scalar-relativistic r²SCAN gives the O–Kr pair (neutral atoms, isolated) (lowest-energy electronic solution found, vs. two non-interacting atoms) (remark: not checked against measurements) an interaction energy at a separation of 0.45 Å of 825.3 eV, an interaction energy at a separation of 0.5 Å of 612.6 eV, an interaction energy at a separation of 0.6 Å of 357.5 eV, an interaction energy at a separation of 0.7 Å of 214.6 eV, an interaction energy at a separation of 0.8 Å of 126.8 eV and an interaction energy at a separation of 0.9 Å of 73.87 eV.
scalar-relativistic Hartree-Fock predicts that the Mn–Zn pair (neutral atoms, isolated) (lowest-energy electronic solution found, vs. two non-interacting atoms) (remark: not checked against measurements) has an interaction energy at a separation of 2 Å of 3.135 eV, an interaction energy at a separation of 2.2 Å of 1.904 eV, an interaction energy at a separation of 2.4 Å of 1.193 eV, an interaction energy at a separation of 2.6 Å of 0.723 eV and an interaction energy at a separation of 2.8 Å of 0.466 eV.
scalar-relativistic ωB97M-V predicts that an isolated pair of neutral Ga and Ge atoms (lowest electronic state found, relative to the separate atoms) (remark: not checked against measurements) has an interaction energy at a separation of 0.6 Å of 867.3 eV, an interaction energy at a separation of 0.7 Å of 507.2 eV, an interaction energy at a separation of 0.8 Å of 297.5 eV, an interaction energy at a separation of 0.9 Å of 172.2 eV, an interaction energy at a separation of 1 Å of 103.2 eV and an interaction energy at a separation of 1.1 Å of 63.74 eV.
scalar-relativistic LDA gives the Y–I pair (neutral atoms, isolated) (lowest-energy electronic solution found, vs. two non-interacting atoms) (remark: not checked against measurements) an interaction energy at a separation of 0.35 Å of 8134.4 eV, an interaction energy at a separation of 0.4 Å of 5575.8 eV, an interaction energy at a separation of 0.45 Å of 3980.7 eV, an interaction energy at a separation of 0.5 Å of 2953.3 eV, an interaction energy at a separation of 0.6 Å of 1713.5 eV and an interaction energy at a separation of 0.7 Å of 1012.6 eV.
scalar-relativistic ωB97M-V gives the W–Pb pair (neutral atoms, isolated) (lowest-energy electronic solution found, vs. two non-interacting atoms) (remark: not checked against measurements; lacks spin-orbit coupling, which matters here) an interaction energy at a separation of 1.2 Å of 146.8 eV, an interaction energy at a separation of 1.3 Å of 97.47 eV, an interaction energy at a separation of 1.4 Å of 64.87 eV, an interaction energy at a separation of 1.5 Å of 42.74 eV, an interaction energy at a separation of 1.6 Å of 27.97 eV and an interaction energy at a separation of 1.8 Å of 11.44 eV.
scalar-relativistic MP2 gives an isolated pair of neutral Ar and Ni atoms (lowest electronic state found, relative to the separate atoms) (remark: not checked against measurements) an interaction energy at a separation of 0.2 Å of 9520.3 eV, an interaction energy at a separation of 0.25 Å of 5932.3 eV, an interaction energy at a separation of 0.3 Å of 3832.5 eV, an interaction energy at a separation of 0.35 Å of 2566.0 eV, an interaction energy at a separation of 0.4 Å of 1789.6 eV and an interaction energy at a separation of 0.45 Å of 1298.2 eV.
scalar-relativistic r²SCAN gives an isolated pair of neutral Tl and Bi atoms (lowest electronic state found, relative to the separate atoms) (remark: not checked against measurements; lacks spin-orbit coupling, which matters here) an interaction energy at a separation of 2 Å of 5.261 eV, an interaction energy at a separation of 2.2 Å of 1.639 eV, an interaction energy at a separation of 2.4 Å of -0.256 eV and an interaction energy at a separation of 2.6 Å of -1.026 eV.
scalar-relativistic PBE0 predicts that the Cr–I pair (neutral atoms, isolated) (lowest-energy electronic solution found, vs. two non-interacting atoms) (remark: not checked against measurements) has an interaction energy at a separation of 0.3 Å of 8057.8 eV, an interaction energy at a separation of 0.35 Å of 5447.6 eV, an interaction energy at a separation of 0.4 Å of 3832.6 eV, an interaction energy at a separation of 0.45 Å of 2776.3 eV, an interaction energy at a separation of 0.5 Å of 2025.6 eV and an interaction energy at a separation of 0.6 Å of 1097.4 eV.
scalar-relativistic CCSD(T) gives the Cl–I pair (neutral atoms, isolated) (lowest-energy electronic solution found, vs. two non-interacting atoms) (remark: not checked against measurements) an interaction energy at a separation of 1.5 Å of 19.98 eV, an interaction energy at a separation of 1.6 Å of 11.78 eV, an interaction energy at a separation of 1.8 Å of 2.785 eV, an interaction energy at a separation of 2 Å of -0.886 eV and an interaction energy at a separation of 2.2 Å of -2.108 eV.
scalar-relativistic Hartree-Fock gives the Y–Bi pair (neutral atoms, isolated) (lowest-energy electronic solution found, vs. two non-interacting atoms) (remark: not checked against measurements) an interaction energy at a separation of 0.8 Å of 756.2 eV, an interaction energy at a separation of 0.9 Å of 471.1 eV and an interaction energy at a separation of 1 Å of 303.9 eV.
scalar-relativistic r²SCAN predicts that the Si–Xe pair (neutral atoms, isolated) (lowest-energy electronic solution found, vs. two non-interacting atoms) (remark: not checked against measurements) has an interaction energy at a separation of 1.2 Å of 72.74 eV, an interaction energy at a separation of 1.3 Å of 51.54 eV, an interaction energy at a separation of 1.4 Å of 36.17 eV, an interaction energy at a separation of 1.5 Å of 25.13 eV, an interaction energy at a separation of 1.6 Å of 17.31 eV and an interaction energy at a separation of 1.8 Å of 8.006 eV.
scalar-relativistic LDA predicts that the Ge–Pd pair (neutral atoms, isolated) (lowest-energy electronic solution found, vs. two non-interacting atoms) (remark: not checked against measurements) has an interaction energy at a separation of 0.3 Å of 9133.0 eV, an interaction energy at a separation of 0.35 Å of 6093.8 eV, an interaction energy at a separation of 0.4 Å of 4250.8 eV, an interaction energy at a separation of 0.45 Å of 3069.4 eV, an interaction energy at a separation of 0.5 Å of 2189.5 eV and an interaction energy at a separation of 0.6 Å of 1159.2 eV.
scalar-relativistic MP2 predicts that an isolated pair of neutral Mo and Ta atoms (lowest electronic state found, relative to the separate atoms) (remark: not checked against measurements; lacks spin-orbit coupling, which matters here) has an interaction energy at a separation of 1.2 Å of 70.51 eV and an interaction energy at a separation of 1.3 Å of 38.86 eV.
scalar-relativistic MP2 gives the Mg–Tc pair (neutral atoms, isolated) (lowest-energy electronic solution found, vs. two non-interacting atoms) (remark: not checked against measurements) an interaction energy at a separation of 1.4 Å of 18.09 eV, an interaction energy at a separation of 1.5 Å of 11.94 eV, an interaction energy at a separation of 1.6 Å of 7.894 eV, an interaction energy at a separation of 1.8 Å of 3.356 eV, an interaction energy at a separation of 2 Å of 1.887 eV and an interaction energy at a separation of 2.2 Å of 0.758 eV.
scalar-relativistic ωB97M-V gives the K–I pair (neutral atoms, isolated) (lowest-energy electronic solution found, vs. two non-interacting atoms) (remark: not checked against measurements) an interaction energy at a separation of 0.25 Å of 10360.8 eV, an interaction energy at a separation of 0.3 Å of 6796.1 eV, an interaction energy at a separation of 0.35 Å of 4585.9 eV, an interaction energy at a separation of 0.4 Å of 3225.7 eV, an interaction energy at a separation of 0.45 Å of 2352.1 eV and an interaction energy at a separation of 0.5 Å of 1768.3 eV.
scalar-relativistic ωB97M-V predicts that the K–Ag pair (neutral atoms, isolated) (lowest-energy electronic solution found, vs. two non-interacting atoms) (remark: not checked against measurements) has an interaction energy at a separation of 1.2 Å of 54.59 eV, an interaction energy at a separation of 1.3 Å of 36.43 eV, an interaction energy at a separation of 1.4 Å of 24.29 eV, an interaction energy at a separation of 1.5 Å of 16.15 eV, an interaction energy at a separation of 1.6 Å of 10.70 eV and an interaction energy at a separation of 1.8 Å of 4.525 eV.